compound; symmetry; theory; me* [m0]
CsNaB2Cl8; #147; r2SCAN+rVV10; 1.50
cobalt(III) sulfate; #60; r2SCAN+U; 13.00
C9H10ClCuNO3P; #2; r2SCAN+rVV10; 4.00
FeIn2Cl8; #12; r2SCAN+U+rVV10; 0.75
C14H13BClF2N3O; #2; r2SCAN+rVV10; 3.40
Mn3Fe2O8; #12; r2SCAN+U; 1.50
Ba2FeWO6; #166; r2SCAN+U; 3.70
β-calcium borohydride; #84; DFT-r2SCAN; 1.10
LiMgSeI; #160; r2SCAN+rVV10; 0.26
Sr5Ge2P6; #55; r2SCAN+rVV10; 0.26
columbite-type MgV2O6; Pbcn; DFT-r2SCAN; 5.70
SrSb2O4; #12; r2SCAN+rVV10; 1.50